1. the gas-phase dissociative ionization e⁻ + MoO2(NH2) → MoO2⁺ + NH2 + 2 e⁻: B2GP-PLYP-D3(BJ)//ωB97X-D3(BJ) (remark: not checked against measurements; spin-contaminated) thermochemical threshold energy at 0 K 12.83 eV
2. gas-phase dissociative ionization e⁻ + ZrCl4(NHMe2) → ZrCl3(NHMe2)⁺ + Cl + 2 e⁻: PBE0-D3(BJ)//ωB97X-D3(BJ) (remark: not checked against measurements) thermochemical threshold energy at 0 K 10.57 eV
3. the gas-phase dissociative electron attachment e⁻ + RhCp(CO)(PF3) → RhCp(PF3)⁻ + CO: ωB97M-V//ωB97X-D3(BJ) (remark: not checked against measurements; far from the other functionals) thermochemical threshold energy at 0 K 0.46 eV
4. reaction SbCl2I(g) + e⁻ → SbCl2⁺(g) + I(g) + 2e⁻: CCSD(T)//ωB97X-D3(BJ) (remark: not checked against measurements) thermochemical threshold energy at 0 K 10.37 eV
5. GeI2⁻ formation by electron attachment to gas-phase GeBrI2 with loss of a neutral bromine atom: PBE0-D3(BJ)//ωB97X-D3(BJ) (remark: not checked against measurements) thermochemical threshold energy at 0 K -0.11 eV
6. electron-induced heterolytic dissociation Ru(CO)4(PF3) → Ru(CO)3(PF3)⁻ + CO⁺ in the gas phase: ωB97M-V//ωB97X-D3(BJ) (remark: not checked against measurements) thermochemical threshold energy at 0 K 13.62 eV
7. gas-phase ion-pair formation e⁻ + Ru(acac)(cod) → Ru(acac)⁻ + cod⁺ + e⁻, acac: acetylacetonato, cod: 1,5-cyclooctadiene: PBE0-D3(BJ)//ωB97X-D3(BJ) (remark: not checked against measurements) thermochemical threshold energy at 0 K 11.59 eV
8. gas-phase dissociative ionization e⁻ + Ru(allyl)(CO)3 → Ru(CO)3⁺ + allyl + 2 e⁻: PBE0-D3(BJ)//ωB97X-D3(BJ) (remark: not checked against measurements) thermochemical threshold energy at 0 K 10.05 eV
9. Si(NH2)3⁻ formation by electron attachment to gas-phase SiF(NH2)3 with loss of a neutral fluorine atom: CCSD(T)//ωB97X-D3(BJ) (remark: not checked against measurements) thermochemical threshold energy at 0 K 6.29 eV
10. the gas-phase dissociative electron attachment e⁻ + PH2(CF3) → PH2⁻ + CF3: r²SCAN-D4//ωB97X-D3(BJ) (remark: not checked against measurements) thermochemical threshold energy at 0 K 1.69 eV
11. capture of a free electron by vapor-phase Ga(OAc)2 with dissociation to Ga(OAc)⁻ + OAc: ωB97M-V//ωB97X-D3(BJ) (remark: not checked against measurements) thermochemical threshold energy at 0 K 2.35 eV
12. capture of a free electron by vapor-phase HfCl(OH) with dissociation to HfCl⁻ + OH: ωB97M-V//ωB97X-D3(BJ) (remark: not checked against measurements; the spin-orbit correction may lower a closed shell slightly too much) thermochemical threshold energy at 0 K 5.44 eV
13. gas-phase ion-pair formation e⁻ + Hthd → (CH3)3CCCHC(O)C(CH3)3⁺ + OH⁻ + e⁻, parent molecule: 2,2,6,6-tetramethyl-3,5-heptanedione (enol): ωB97M-V//ωB97X-D3(BJ) (remark: not checked against measurements) thermochemical threshold energy at 0 K 10.33 eV
14. electron ionization of gaseous GeH(OH)2 with neutral loss of GeH(OH) to leave OH⁺ and 2 free electrons: CCSD(T)//ωB97X-D3(BJ) (remark: not checked against measurements) thermochemical threshold energy at 0 K 15.67 eV
15. reaction BH2(SiH3)(g) + e⁻ → BH(SiH3)⁺(g) + H(g) + 2e⁻: ωB97M-V//ωB97X-D3(BJ) (remark: not checked against measurements) thermochemical threshold energy at 0 K 11.78 eV
16. gas-phase reaction e + MoH(CO)2 → Mo(CO)2 + H⁺ + 2e: r²SCAN-D4//ωB97X-D3(BJ) (remark: not checked against measurements; a ground state's spin is unsure) thermochemical threshold energy at 0 K 16.39 eV
17. gas-phase dissociative electron attachment e⁻ + Zr(SiH3)(OMe)3 → Zr(OMe)3 + SiH3⁻: B2GP-PLYP-D3(BJ)//ωB97X-D3(BJ) (remark: not checked against measurements) thermochemical threshold energy at 0 K 1.46 eV
18. the gas-phase ion-pair formation e⁻ + Al(NCO) → Al⁺ + NCO⁻ + e⁻: ωB97M-V//ωB97X-D3(BJ) (remark: not checked against measurements) thermochemical threshold energy at 0 K 7.52 eV
19. gas-phase ion-pair formation e⁻ + TaCl4(NEtMe) → TaCl4⁻ + NEtMe⁺ (rearranged) + e⁻: B2GP-PLYP-D3(BJ)//ωB97X-D3(BJ) (remark: not checked against measurements; a ground state's spin is unsure) thermochemical threshold energy at 0 K 6.93 eV
20. formation of a rearranged PH(CF3)⁺ ion via e⁻ + PH2(CF3) → PH(CF3)⁺ + H + 2e⁻ in the gas phase: ωB97M-V//ωB97X-D3(BJ) (remark: not checked against measurements) thermochemical threshold energy at 0 K 11.76 eV
21. reaction PtOF(g) + e⁻ → PtO⁺(g) + F(g) + 2e⁻: ωB97M-V//ωB97X-D3(BJ) (remark: not checked against measurements; a ground state's spin is unsure) thermochemical threshold energy at 0 K 13.66 eV
22. capture of a free electron by vapor-phase NbO(OH)2 with dissociation to NbO(OH)⁻ + OH: B2GP-PLYP-D3(BJ)//ωB97X-D3(BJ) (remark: not checked against measurements; a ground state's spin is unsure) thermochemical threshold energy at 0 K 4.39 eV
23. reaction HNO3(g) + e⁻ → HONO⁺(g) + O(g) + 2e⁻, parent molecule: nitric acid: B2GP-PLYP-D3(BJ)//ωB97X-D3(BJ) (remark: this method's mean absolute error is over its lab check's limit) thermochemical threshold energy at 0 K 13.88 eV
24. the gas-phase dissociative ionization e⁻ + Se(SiMe3) → Se + SiMe3⁺ + 2 e⁻: PBE0-D3(BJ)//ωB97X-D3(BJ) (remark: not checked against measurements) thermochemical threshold energy at 0 K 9.68 eV